Simulation summary

Pd5 Si1 Sn1 (P4/mmm), neutral tin vacancy defect, 28-atom cell
functional: HSE
near-Fermi-level density of states (DOS, window half-width ≈ 0.4 eV): 0.248 states/eV per atom

Ge1 Pt8 (I4/mmm), (100) facet, 4.1 Å film
functional: HSE
theoretical band gap Eg: 0.0 eV

Sc6AsS5 (C2/m)
functional: mBEEF
near-Fermi-level density of states (DOS, window half-width ≈ 0.4 eV): 0.500 states/eV per atom

B1 Ni1 (Cmcm), neutral helium in an interstitial position, 24-atom cell, B-rich
functional: r²SCAN
formation enthalpy: 6.0 eV

Mo1 Te8 Ti1 W2 (P1)
functional: r2SCAN+rVV10
near-Fermi-level density of states (DOS, window half-width ≈ 0.4 eV): 0.428 states/eV per atom

F6 Li1 Rb1 Sn1 (P312), neutral hydrogen in an interstitial position, 27-atom cell
functional: DD-RSH-CAM
remark: doubtful
theoretical widest gap in the density of states around EF: 5.652 eV

Fe2 Hf1 Si2 (Pbcm), (010) facet, 3.5 Å film
functional: r²SCAN
remark: doubtful
near-Fermi-level density of states (DOS, window half-width ≈ 0.2 eV): 0.549 states/eV per atom
near-EF spin polarization: -3.06 %
highest spin magnetic moment among all atomic sites: 2.368 Bohr magnetons

Fe6BSiGe (P-6)
functional: r²SCAN
near-Fermi-level density of states (DOS, window half-width ≈ 0.4 eV): 0.419 states/eV per atom
near-EF spin polarization: -60.45 %
maximum phonon frequency at Γ (simulation cell): 592.5 cm^-1
highest spin magnetic moment among all atomic sites: 2.512 Bohr magnetons
μ_orb of the most magnetic element: 0.044 Bohr magnetons
alloy formation enthalpy from the P-62m parent compounds Fe6BGe2 and Fe6BSi2: -2.201 meV/atom

La3 Pt1 Rh2 Sn3 (P-62m), (10-10) facet, 19.4 Å film
functional: HSE
work function: 2.7 eV

Mo1 S2 Se2 W1 (Pmn21), vanadium replacing tungsten, 1 in 4
functional: rVV10
substitutional energy: -0.3 eV

La1 Lu1 O2 (R-3m), (11-20) facet, 5.1 Å film
functional: HSE
work function: 2.9 eV

Al1 Cu1 Ni2 (Pmmm), (110) facet, 6.2 Å film
functional: optPBE-vdW
near-Fermi-level density of states (DOS, window half-width ≈ 0.2 eV): 0.429 states/eV per atom

TiSn3S2Se6 (P3m1), Sc substituting for Ti, 1 in 4
functional: rVV10
remark: doubtful: the moment doesn't fit the electron count, so bands are partly filled on this k-mesh
net magnetic moment of the simulation cell (spin only): 0.581 Bohr magnetons
highest spin magnetic moment among all atomic sites: 0.050 Bohr magnetons

Hf1 S3 Te1 Zr1 (P-3m1), neutral zirconium vacancy defect, 36-atom cell, from the pure elements
functional: r2SCAN+D3(BJ)
remark: doubtful
formation enthalpy: 5.0 eV

Nb1 O4 Y1 (P2/c), (010) facet, 16.2 Å film
functional: MACE-MPA-0 (machine-learned potential)
surface energy σ: 1.1 J/m^2

Co2 Pd1 (P-62m), (10-10) facet, 15.5 Å film
functional: optPBE-vdW
net magnetization: 1.3 Bohr magnetons per atom

Ag6 O8 S1 Si1 (I41/amd), niobium replacing silver (5-fold site), 1 in 12
functional: MACE-MPA-0+D3(BJ) (machine-learned potential)
substitutional energy: -1.8 eV

CuAlF6 (R-3), neutral Cu vacancy, 32-atom cell
functional: GGA-PBEsol
net magnetic moment of the simulation cell (spin only): 8.998 Bohr magnetons
highest spin magnetic moment among all atomic sites: 1.098 Bohr magnetons

Hf1 In2 Pd1 (P4/mmm), gallium replacing indium, 1 in 16
functional: r²SCAN
substitutional energy: 0.0 eV

Pt3Pd2 (I4/mmm), (110) surface, 3.9 Å film
functional: HSEsol
remark: doubtful: it includes the strain energy of another functional's geometry
surface energy σ: 2.2 J/m^2

Ba2 Co2 La1 O8 Ta1 (P4/mmm), neutral barium vacancy defect, 28-atom cell, from the pure elements
functional: GGA-PBEsol
formation enthalpy: 5.4 eV

Al8 Co1 Sc2 (P4/mmm), niobium replacing scandium, 1 in 8
functional: optB86b-vdW
near-Fermi-level density of states (DOS, window half-width ≈ 0.4 eV): 0.342 states/eV per atom

Al2 As1 Ga1 P2 (Cm), neutral copper in an interstitial position, 36-atom cell, from the pure elements
functional: r²SCAN
remark: doubtful
formation enthalpy: 2.2 eV

GaAl6P6As (R3m), neutral F interstitial, 42-atom cell
functional: HSE
theoretical widest gap in the density of states around EF: 2.059 eV
theoretical HOMO-LUMO energy gap ΔEHL: 0.000 eV